First-principles data

| formula | case | theory | remark | result |
|---|---|---|---|---|
| silicon (amorphous, hydrogenated, 10 at.% H, cell formula H12Si108) | reaction Si-H + CH3OH → Si-OCH3 + H2 of one molecule with one Si-H bond, one typical site, bond length 1.5 Å, first shell of attacked Si: H 1.50 Å, Si 2.33 Å, Si 2.35 Å, Si 2.48 Å, first shell of leaving H: 1 Si | r2SCAN+rVV10 | barely checked against measurements; a learned potential made the glass; other bonds change too; some cells of the glass have a lower form; probably about 0.2 eV too low, to judge by coupled cluster on molecules; the highest of 2 saddles | TS energy (relative to the isolated molecule and bare glass) 2.16 eV |
| amorphous ZrSiO4 | reaction Si-O + NH3 → Si-NH2 + H-O of one molecule with one Si-O bond, at one 1.68 Å bond picked for a low product, with the attacked Si bonded to 4 O, and the leaving O to 1 Si and 2 Zr at angles of 101° and 129° to the bond | rev-vdW-DF2 on r2SCAN+rVV10 geometries | barely checked against measurements; a learned potential made the glass; other bonds change too; probably about 0.2 eV too low, to judge by coupled cluster on molecules; the search is unsure in glasses with a metal | TS energy (relative to the isolated molecule and bare glass) 1.33 eV |
| OH-covered SiO2 (101) surface (α-cristobalite model) with 4.9 (Si-O)3Si-OH groups per nm² | etch step (*NH)3SiF + HCl(g) → (*NH)2SiClF + *NH2 (HCl breaking the Si-N back bond; NH in place of three of the site's O neighbours), lateral cell area of 1.63 nm² | rev-vdW-DF2//r2SCAN+rVV10 | r2SCAN+rVV10 missed its lab check on barriers; a higher saddle may lie on the way; the saddle covers only a later part of the step | energy of the transition state relative to the isolated reactants 0.26 eV |
| amorphous Si36O75H6 cell representing SiO2 with one OH per six silicon atoms | reaction Si-O + H2S → Si-SH + H-O of one molecule with one Si-O bond, attack at the Si of one SiO4 unit, 1.59 Å bond taken as typical, leaving O shared by 2 Si with a bridging angle of 172° | PBE0-D3(BJ) on r2SCAN+rVV10 geometries | barely checked against measurements; the glass is a bond-switching model; probably about 0.2 eV too low, to judge by coupled cluster on molecules; the attacked bond doesn't fully break | TS energy (relative to the isolated molecule and bare glass) 2.23 eV; barrier to reaction from the molecule's energetically most favourable state beside the bond 1.97 eV |